First-principles data

trigonal Se10 Sn4 Ta1 [P-3m1]
functional: rev-vdW-DF2
mean density of states in a window of roughly ±0.4 eV centred on EF: 0.206 states/eV per atom

tetragonal C1 Co1 La2 Mg1 [P4/mmm], P on the C site (PC), substitution level 1/6
functional: DFT-LDA
mean density of states in a window of roughly ±0.4 eV centred on EF: 0.702 states/eV per atom

orthorhombic As3 In1 Pd4 Sr2 [C222]
functional: OFR2
mean density of states in a window of roughly ±0.4 eV centred on EF: 0.539 states/eV per atom

Hf3ZrN4 [P-6m2], neutral Hf vacancy (site 2 of 2), 32-atom cell
functional: DFT-LDA
mean density of states in a window of roughly ±0.4 eV centred on EF: 0.260 states/eV per atom

monoclinic C6 Nb1 Ti5 [P2/m]
functional: TM
mean density of states in a window of roughly ±0.4 eV centred on EF: 0.213 states/eV per atom

monoclinic Ge5 Si2 Sn5 [Pm]
functional: DFT (PBEsol)
mean density of states in a window of roughly ±0.4 eV centred on EF: 0.079 states/eV per atom

Rb2LiVBr6 [P-3m1]
functional: DFT (PBEsol)
mean density of states in a window of roughly ±0.4 eV centred on EF: 0.394 states/eV per atom
spin polarisation in the vicinity of the Fermi level: 100 %
maximum site-projected spin moment: 1.865 Bohr magnetons

trigonal Te6 Zr5 [P-3m1], P on the Te site (PTe) (site 3 of 3), substitution level 1/18
functional: DFT-LDA
mean density of states in a window of roughly ±0.4 eV centred on EF: 0.624 states/eV per atom